Computed values

Crystal	System	Functional	Remark	Result
α-Al2O3	point defect H_i, charge -1, S6 symmetry	DFT-r2SCAN	-	average H–Al bond length over 2 bonds to the defect H 1.652 Å; total spin moment m_spin 0 μB
wurtzite AlN	O_N-H_i complex, charge 0, Cs symmetry	PBEsol at r2SCAN's lattice	-	average H–Al bond length over 2 bonds to the defect H 1.704 Å; average O–Al bond length over 2 bonds to the defect O 1.877 Å
rhombohedral perovskite LaAlO3	V_O-H_i complex, charge +1, C2 symmetry	HSE06 at r2SCAN's lattice	the H fills the vacancy	average distance between the defect H and its 2 neighbouring Al atoms in a supercell of 80 lattice sites sampled at a single k-point 2.012 Å